Task: estimate the DFT (LDA) result for substitutional germanium on the antimony site (Ge_Sb) (5-fold site) in a sheet of InSb2S4F (1 out of 8) (remark: doubtful).
Answer: valence band maximum below the vacuum level 5.44 eV

Task: estimate the DFT-HSE06 result for the (101) face of C3A (Ca3Al2O6) (I4/mmm) (d_slab = 10.8 Å).
Answer: valence band maximum below the vacuum level 5.77 eV

Task: estimate the DFT-HSE06 result for the (100) face of Ba2TiSe4 (I4/mmm) (d_slab = 9.8 Å).
Answer: valence band maximum below the vacuum level 4.67 eV

Task: estimate the DFT-HSE06 result for the (110) face of Ag2CdGeSe2Te2 (Fmm2) (d_slab = 15.3 Å).
Answer: valence band maximum below the vacuum level 5.59 eV